[HSE06 ΔSCF on r²SCAN geometries] low-density amorphous InGaZnO4 (5.53 g/cm³), Zn atom (neighbours O at 1.93, 1.99 and 2.04 Å; H at 1.76 Å; nearest metal Zn at 3.02 Å; 1.76 Å from the defect) at an O vacancy holding two H (charge +2; as one H on metal and a hydroxyl; the missing O was bonded to 1 In, 1 Ga and 1 Zn; nearest metals Zn at 1.9 Å, In at 2.1 Å, Ga at 2.7 Å, Zn at 3.4 Å and Zn at 3.4 Å) (remark: not checked against measurements; a learned potential made the glass; without the cell's charged background, about 0.2 eV higher per unit of positive charge): Zn 2p BE shift vs. mean Zn BE of the defect-free film = 0.63 eV
[HSE06 ΔSCF on r²SCAN geometries] In-Zn-O in the amorphous phase (In:Zn at. ratio 1:3), Zn atom (neighbours O at 1.94, 1.96 and 2.03 Å; H at 1.64 Å; nearest metal Zn at 2.79 Å; 1.64 Å from the defect) at an O vacancy holding two H (charge 0; as two H on metals; the missing O was bonded to 2 In and 2 Zn; nearest metals Zn at 1.9 Å, Zn at 2.3 Å, In at 2.4 Å, In at 2.6 Å and Zn at 2.7 Å) (remark: not checked against measurements; a learned potential made the glass; includes a lasting rearrangement of the glass): Zn 2p BE shift vs. mean Zn BE of the defect-free film = 0.17 eV